HSE06 run on PdCu7 (Fm-3m), Ag substituting for Pd, 1 in 4 (remark: doubtful: it includes the strain energy of another functional's geometry) finished: substitution energy = 1.07 eV
r2SCAN run on AgZnPO4 (I-4, tetragonal), Sn(P) center, substitution level 1/5 finished: substitution energy = 6.03 eV
vdW-DF2 run on Mo3N2 (R-3m), P substituting for N, 1 in 14 (remark: doubtful: it includes the strain energy of another functional's geometry) finished: substitution energy = 1.65 eV
GAM run on WB (C2/c, monoclinic), Cd(W) center, substitution level 1/14 (remark: doubtful: it includes the strain energy of another functional's geometry) finished: substitution energy = 4.87 eV
r2SCAN run on Ti12AgZn3 (P4/mmm, tetragonal), Au(Zn) center (site 2 of 2), substitution level 1/6 finished: substitution energy = -0.56 eV
SOGGA11 run on InGa4P4As (Cm, monoclinic), Si(Ga) center (site 3 of 4), substitution level 1/12 (remark: doubtful: it includes the strain energy of another functional's geometry) finished: substitution energy = 1.08 eV
PET-OMat-S (machine-learned potential) run on BaSr2Zn (C2/m, monoclinic), Cd(Zn) center, substitution level 1/8 finished: substitution energy = -0.27 eV
r²SCAN+D3(BJ) run on ZrMo2VS8 (Pmm2, orthorhombic), Te(S) center (next to 2 Mo and 1 V), substitution level 1/16 finished: substitution energy = 0.94 eV
HSE06 run on CoC4N6 (Pnnm, orthorhombic), Al(Co) center, substitution level 1/4 (remark: doubtful: it includes the strain energy of another functional's geometry) finished: substitution energy = -0.98 eV
PBEsol run on Ga2Se2Te (I41md, tetragonal), Sb(Te) center, substitution level 1/6 finished: substitution energy = 1.24 eV
PBEsol run on NiAs-type SnCu (P63/mmc, hexagonal), Sc(Sn) center, substitution level 1/16 (remark: doubtful) finished: substitution energy = -0.27 eV
SevenNet-0 (machine-learned potential) run on Ca4Au3Sb (I4/mmm, tetragonal), Pt(Au) center (14-fold site), substitution level 1/12 finished: substitution energy = 0.10 eV
PBEsol run on Hf3Sn2S3Se7 (P3m1, trigonal), Cl(S) center (site 2 of 3), substitution level 1/9 (remark: doubtful: it includes the strain energy of another functional's geometry) finished: substitution energy = 0.11 eV
r²SCAN+D3(BJ) run on TaMo3Se7Te (P1, triclinic), As(Se) center (site 1 of 7), substitution level 1/14 finished: substitution energy = 1.49 eV
SOGGA11 run on FeCo6Ge (P-6m2, hexagonal), Ga(Co) center (site 1 of 2), substitution level 1/18 (remark: doubtful: it includes the strain energy of another functional's geometry) finished: substitution energy = -0.29 eV
PET-OMat-S (machine-learned potential) run on MnSe (P4/nmm, tetragonal), Sb(Mn) center, substitution level 1/16 (remark: doubtful: it includes the strain energy of another functional's geometry) finished: substitution energy = 0.86 eV
HSE06 run on MgLaPdSi2 (I-4m2, tetragonal), As(Si) center, substitution level 1/10 finished: substitution energy = -0.70 eV
HSE06 run on Ti8C5 (R-3m, rhombohedral), Al(Ti) center (3-fold site), substitution level 1/16 finished: substitution energy = 1.08 eV
PBEsol run on La3BiO7 (Cmcm, orthorhombic), Ba(La) center (7-fold site), substitution level 1/12 (remark: doubtful: two programs disagree under PBEsol) finished: substitution energy = 4.25 eV
PBEsol run on Co3ZnC (R-3m, rhombohedral), In(Zn) center, substitution level 1/7 finished: substitution energy = 0.00 eV
HSE06 run on Zr3Pd2Zn (P4mm), In substituting for Pd (13-fold site), 1 in 8 finished: substitution energy = 1.49 eV
LDA run on ZrTiTe4 (P2/m, monoclinic), Ni(Ti) center, substitution level 1/4 (remark: doubtful: it includes the strain energy of another functional's geometry) finished: substitution energy = 2.56 eV
r2SCAN run on WGe2 (I4/mmm, tetragonal), Cr(Ge) center, substitution level 1/18 finished: substitution energy = 0.80 eV
LDA run on Fe3Al2Si3 (P-1, triclinic), Ta(Al) center (13-fold site), substitution level 1/8 (remark: doubtful: it includes the strain energy of another functional's geometry) finished: substitution energy = 1.64 eV
r²SCAN+rVV10 run on HfZrZn4 (F-43m, cubic), Y(Hf) center, substitution level 1/4 finished: substitution energy = -0.08 eV
PET-OMAD-S+D3(BJ) (machine-learned potential) run on CaZnHf2N4 (Cmcm, orthorhombic), Li(Zn) center, substitution level 1/4 finished: substitution energy = -0.83 eV
r2SCAN run on Ba2AgB2O6 (C2/m, monoclinic), C(B) center, substitution level 1/6 (remark: doubtful) finished: substitution energy = 1.78 eV
HSE06 run on MnTiVSe4 (P1, triclinic), Hf(Ti) center, substitution level 1/4 finished: substitution energy = -0.66 eV
PET-OMat-S (machine-learned potential) run on AuCu2SbS4 (I-42m, tetragonal), Ni(Au) center, substitution level 1/4 finished: substitution energy = -0.67 eV
MACE-MPA-0 (machine-learned potential) run on Zr5Al2Sb (Fmmm, orthorhombic), Bi(Sb) center, substitution level 1/4 finished: substitution energy = 0.86 eV
MS1 run on TiZr2TaSe8 (C2/m, monoclinic), Br(Se) center (site 1 of 4), substitution level 1/16 (remark: doubtful: it includes the strain energy of another functional's geometry) finished: substitution energy = -0.24 eV
HSE06 run on Ba4Rh2Ag (I-42d), Au substituting for Ag, 1 in 4 (remark: doubtful: it includes the strain energy of another functional's geometry) finished: substitution energy = -0.96 eV